Compound	Symmetry	Case	Method	Cubic forces at classical thermal displacements percent of harmonic	Four phonon percent of heat carrying phonons scattering	Tunnelling percent of conductivity
CrN4Zn3	Pmn2_1	at 300 K	r²SCAN	16	6	1
AlCuS4Zn2	I-42m	at 600 K	r²SCAN	28	24	4
SeTe2	P6_3mc	at 300 K	r2SCAN+rVV10	18	10	7
MgO12V5	P1	at 300 K	r2SCAN+U	17	29	25
GeHfNi	F-43m	at 300 K	r²SCAN	12	3	0.00
CoGaO4Rh	P4_122	at 300 K	r2SCAN+U	14	3	1
YAlGeO5	Pbam	at 600 K	r²SCAN	18	6	17
monoclinic hafnium(IV) oxide	P2_1/c	at 300 K	r²SCAN	12	3	3
Cr3InMn2Se8	R-3m	at 300 K	r²SCAN	19	5	2
Ba2Hf3O8	C2/m	at 300 K	r²SCAN	15	4	5
Al5CuSe8	F-43m	at 300 K	r²SCAN	18	6	6
CaIn2O6Sn	R3	at 600 K	r²SCAN	22	7	10
InO5PV	P-1	at 600 K	r2SCAN+U	20	13	19
InCl3 (indium trichloride)	C2/m	at 300 K	r2SCAN+rVV10	19	14	6
PZn	P-1	at 600 K	r²SCAN	29	35	5
BaMn2O4	P2_1/m	at 600 K	r2SCAN+U	22	17	19
AlNZr3	Cmcm	at 600 K	r²SCAN	18	6	2
half-Heusler BiPtSc	-	at 300 K	r²SCAN	17	8	0.00
ZnSnP2O7	P-1	at 300 K	r²SCAN	14	27	22
BeLiN	P2_1/c	at 300 K	r²SCAN	15	6	3
BiGeO6Sb	P312	at 300 K	r²SCAN	14	9	4
Ru2O5	C2/m	at 600 K	r²SCAN	21	10	2
pyrochlore thulium stannate	-	at 300 K	r²SCAN	13	19	22
Nb2O10TiU	Fddd	at 300 K	r²SCAN	15	11	33
AgFe2GaTe4	I-42m	at 300 K	r2SCAN+rVV10	23	26	2
CoF6Mg2	R3	at 600 K	r2SCAN+U	28	10	20
BaMgO7Si2Sr	P2_1	at 600 K	r²SCAN	21	14	37
α-lithium aluminium oxide	-	at 300 K	r²SCAN	13	15	2
MnPSe3 (manganese selenophosphate)	R-3	at 300 K	r2SCAN+rVV10	17	8	4
P4SiSr3	Pnma	at 600 K	r²SCAN	28	10	23
Zn3Sn2O7	Cmc21	at 300 K	r²SCAN	16	11	10
AlFeMgO4	P4_122	at 300 K	r2SCAN+U	13	2	3